Simulation summary

Crystal  System  Functional  Remark  Result
clean amorphous HfO$_2$ after addition of HBr at 10.0 nm⁻²  recoil ejection of H3O from the surface, single trajectory, 6.074 eV kick to the whole H$_3$O along the outward normal, not covalently bound, O 1.36 Å below the topmost atom, 1.19 nm² surface cell at 0 K  r²SCAN molecular dynamics  a learned potential made the glass  maximum atomic displacement in the slab as the H$_3$O clears the surface 0.15 Å
monolayer MoS$_2$ with 5.7 F per nm² added  recoil ejection of MoF6S2 from the surface, single trajectory, recoil energy 0.5506 eV, whole MoF$_6$S$_2$ group kicked along the outward surface normal, 1 Mo–S bond to the surface, group's Mo atom 2.59 Å below the topmost atom, 1.40 nm² cell, 0 K  r²SCAN molecular dynamics  -  maximum atomic displacement in the slab as the MoF$_6$S$_2$ clears the surface 0.24 Å